We ran Boltzmann equation in r2SCAN+U on MoRaO4 (space group P21/c) (temperature: 300) and found that its mean lattice thermal conductivity at 300 K by the Boltzmann equation in r2SCAN+U is 0.57 W/(m K), its lattice thermal conductivity in its worst direction at 300 K by the Boltzmann equation in r2SCAN+U is 0.46 W/(m K), its ratio of the best direction's lattice thermal conductivity to the worst's at 300 K by the Boltzmann equation in r2SCAN+U is 1.41, its mean width of the phonons, as a share of their frequency, in r2SCAN+U at 300 K is 7.1 % and its share of the lattice thermal conductivity that is tunnelling between modes in r2SCAN+U at 300 K is 61 %. When MgY3C (space group Pm-3m) is calculated with r2SCAN, the shear modulus is 51 GPa and the Young's modulus is 122 GPa. We ran Boltzmann equation in r2SCAN+rVV10 on B4 MgS (temperature: 300, grain: 20) and found that its mean lattice thermal conductivity at 300 K by the Boltzmann equation in r2SCAN is 38.52 W/(m K), its lattice thermal conductivity in its worst direction at 300 K by the Boltzmann equation in r2SCAN is 37.75 W/(m K), its ratio of the best direction's lattice thermal conductivity to the worst's at 300 K by the Boltzmann equation in r2SCAN is 1.06, its mean width of the phonons, as a share of their frequency, at 300 K by the Boltzmann equation in r2SCAN is 0.67 %, its share of the lattice thermal conductivity that is tunnelling between modes at 300 K by the Boltzmann equation in r2SCAN is 0.20 % and its mean lattice thermal conductivity in r2SCAN with dispersion forces at 300 K in grains of 20 nm is 9.4 W/(m K). When SnTl2Te5 (space group I4/mcm) is calculated with r2SCAN+rVV10, the net magnetic moment is 0.00 μB/atom. When CoNi2Si6 (space group Immm) is calculated with PBEsol, the phonon-limited resistivity at 300 K along the best direction is 6.74 μΩ cm, the ratio of the highest to the lowest resistivity by direction is 1.02, the phonon-limited resistivity at 77 K by Ziman's formula is 0.64 μΩ cm, the rise of the phonon-limited resistivity with temperature at 300 K is 0.417 % per K, the Drude lifetime of the electrons at 300 K is 27.6 fs and the plasma energy in PBEsol is 5.11 eV. We ran HSE06 on Nb3NiBi2PbTlO13 (space group P1) and found that its calculated least direct gap is 2.06 eV. We ran r2SCAN+rVV10 on TaHfTe (space group P4/nmm) and found that its bulk modulus is 64 GPa. When Si3C13 (space group P2) is calculated with r2SCAN+rVV10, for the best-conducting or the mean polarisation, the photon energy at which transitions between bands give an ε2 of 1 for the best-conducting or the mean polarisation is 0.33 eV. We ran a model fitted to full electron-phonon transport (PBEsol, on bands fitted to HSE06's) on Al2BeC2 (space group R3m) (carriers: electrons) and found that its peak power factor with electrons is 50 μW/(cm K²). We ran isotropic Eliashberg theory in r2SCAN on Mo3NbN (space group P4/nmm) and found that its superconducting temperature by isotropic Eliashberg theory in r2SCAN is 0.1 K. When GaSbSeS2 (space group Cmc21) (wavelength: 2090) is calculated with crystal optics for second-harmonic generation (r2SCAN's bands, shifted to HSE06's gap), the walk-off of the best phase-matched direction at 2090 nm is 10.2 degrees, the birefringence at 2090 nm is 0.492 and the shortest phase-matched harmonic is 594 nm. We ran HSE06 on B3O3F3 (space group R-3c) and found that its calculated least direct gap is 9.13 eV. We ran r2SCAN on NiCoMgLiGe2 (space group P4mm) and found that its net magnetic moment is 0.00 μB/atom. When ordered BeSe0.2S0.8 (space group I-4m2) (temperature: 300) is calculated with r2SCAN, the lattice thermal conductivity along c at 300 K by the Boltzmann equation in r2SCAN is 39.43 W/(m K). When CaAlO(BO3) (space group C2/c) is calculated with r2SCAN, of the electrons alone, at long wavelengths, the birefringence is 0.050 and the refractive index is 1.596. When Al5Co2 (space group P63/mmc) is calculated with phonons alone in r2SCAN, at 300 K, the mean free path of electrons at 300 K in r2SCAN, with any correction for spin-orbit coupling is 24.3 nm and the phonon-limited resistivity at 300 K is 20.03 μΩ cm. When Y2Pt3Al5 (space group Cmc21) is calculated with r2SCAN, the volume is 18.0 Å³/atom. We ran r2SCAN, for the best-conducting or the mean polarisation on Hf4Sc12N15 (space group Im-3m) (remark: above a zero of ε1 at 2.08 eV that is too damped to count) and found that its energy of the lowest plasmon for the best-conducting or the mean polarisation is 14.33 eV. We ran HSE06 on SnMgScLi2Sb (space group R3m) and found that its calculated band gap is 0.00 eV. We ran r2SCAN on Ru2Ba6NH12F (space group P4/mnc) and found that its shear modulus is 27 GPa and its Young's modulus is 69 GPa. We ran r2SCAN+rVV10 on lithium niobite (NbLiO2) and found that its density is 5.80 g/cm³, its energy above competing phases is -124 meV/atom and its cohesive energy is 6.18 eV/atom. When Re2W2CN (space group P-6m2) is calculated with Meep, on r2SCAN, the wire-grid extinction ratio at 365 nm is 59.4 dB and the wire-grid transmittance at 365 nm is 57 %. We ran r2SCAN on Re3TaTi2 (space group P4/mmm) and found that its volume is 15.4 Å³/atom. When BeZn3S4 (space group P-43m) is calculated with r2SCAN, the bulk modulus is 83 GPa. We ran r2SCAN on YHf3N5 (space group Cmcm) and found that its bulk modulus is 225 GPa. We ran r2SCAN, from the Fermi surface on Mg2SbN (space group Cmcm) and found that its mean plasma frequency is 5.10 eV. When Ti3Ba3O8 (space group P-1) is calculated with r2SCAN+U, the bulk modulus is 135 GPa. When TaAu3Te4 (space group P-43m) (temperature: 300) is calculated with r2SCAN+rVV10, the lattice thermal conductivity along c at 300 K by the Boltzmann equation in r2SCAN is 1.84 W/(m K). When TiTaNbO4N2 (space group P-1) is calculated with r2SCAN, the bulk modulus is 252 GPa. We ran r2SCAN+rVV10 on AgNa3GeTe4 (space group P-43n) and found that its volume is 30.2 Å³/atom. We ran r2SCAN+rVV10 on the (211) In2Te surface (space group P4/nmm) and found that its work function is 4.29 eV. We ran G₀W₀@r2SCAN on BNH2 (space group Pmma) (start: r²SCAN) and found that its least direct gap by G0W0 from r2SCAN is 5.55 eV and its excess of the least direct gap over the band gap by G0W0 from r2SCAN is 0.00 eV.